Computed values

formula & symmetry & case & method & result \\
\hline
Mg2LaZn3 & P6/mmm & Hg substituting for Zn, 1 in 18 & r²SCAN & unit-cell parameter a 5.641 Å; c lattice constant 4.461 Å; average of the 8 shortest interatomic distances from the doping site 2.866 Å; ΔV/V (per-atom volumes) 0.918 % \\
ferroferric oxide & I4_1/amd, no. 141 & Li_Fe (4-fold site), 1 of 12 replaced & r²SCAN & unit-cell parameter a 5.966 Å; c lattice constant 8.446 Å; average of the 4 shortest interatomic distances from the doping site 1.993 Å; ΔV/V (per-atom volumes) -0.355 % \\
Al2InP2Sb & P3m1, no. 156 & Si_P (next to 3 Al and 1 In), Si doping level: 25% & r²SCAN & unit-cell parameter a 4.066 Å; c lattice constant 10.49 Å; average of the 4 shortest interatomic distances from the doping site 2.481 Å; ΔV/V (per-atom volumes) 0.782 % \\
ilmenite cadmium metastannate & R-3, no. 148 & Zr_Sn, Zr doping level: 25% & HSE06 & unit-cell parameter a 5.485 Å; c lattice constant 15.04 Å; average of the 6 shortest interatomic distances from the doping site 2.106 Å; ΔV/V (per-atom volumes) 0.615 % \\